First-principles data

According to r2SCAN ΔSCF on r2SCAN+rVV10 geometries, a surface Ir atom (bonded to 9 Ir, and to Ru of the adsorbate; 0.1 Å above the adsorbate-free surface's top heavy atom) beside the adsorbed product of the step RuO4 → RuO3* + O* on adsorbate-free Ir (111) facet (surface concentration Γ = 0.98 nm⁻²) (remark: its lab check passed, but had no case like this; the product may have lower forms) has an E$_{B}$(Ir 4f7/2) (E$_{F}$ = 0, calibrated to one experimental line) of 60.55 eV, a ΔE$_{B}$(Ir 4f7/2) relative to the substrate line of -0.26 eV, an initial-state contribution to the Ir 4f7/2 core-level shift relative to the substrate peak of -0.32 eV and a final-state relaxation term in BE(Ir 4f7/2) − BE(substrate Ir 4f7/2) of 0.06 eV.